According to r2SCAN with HSE06 band edges, Ti vacancy in ScTiSbO6 [P-31c] has a charge-state transition level (−/+) referenced to the VBM of 1.50 eV, a charge-state transition level (−/+) under the CBM of 2.94 eV, a charge-state transition level (2−/−) referenced to the VBM of 1.54 eV, a charge-state transition level (2−/−) under the CBM of 2.90 eV, a charge-state transition level (4−/2−) referenced to the VBM of 2.02 eV and a charge-state transition level (4−/2−) under the CBM of 2.42 eV.
At the DD-RSH-CAM level, Va_O in tetragonal Ca4Bi2O [No. 139] (remark: further charges may be stable) shows a charge-state transition level (0/+) referenced to the VBM of 0.87 eV and a charge-state transition level (0/+) under the CBM of 0.67 eV.
According to r2SCAN+rVV10 with HSE06 band edges, Al_Sn in orthorhombic Ag2SnSe2S [No. 36] has a charge-state transition level (−/0) referenced to the VBM of 0.19 eV and a charge-state transition level (−/0) under the CBM of 0.62 eV.
At the DD-RSH-CAM level, S vacancy in CdZn4Te4S [Imm2] shows a charge-state transition level (0/2+) referenced to the VBM of 0.63 eV, a charge-state transition level (0/2+) under the CBM of 1.80 eV, a charge-state transition level (−/0) referenced to the VBM of 1.89 eV, a charge-state transition level (−/0) under the CBM of 0.54 eV, a charge-state transition level (2−/−) referenced to the VBM of 2.01 eV and a charge-state transition level (2−/−) under the CBM of 0.42 eV.